Within rev-vdW-DF2, Al(CH$_3$)F$_2$* dissociation into AlF$_2$* and CH$_3$* on Mo(110) (remark: this method missed its lab check; no saddle, as the path falls straight to the products) is found to have a forward barrier on the proposed reaction coordinate, measured from the adsorbed reactant of 0.04 eV and an energy of the highest point on the proposed path relative to the gas-phase reactant of -1.76 eV.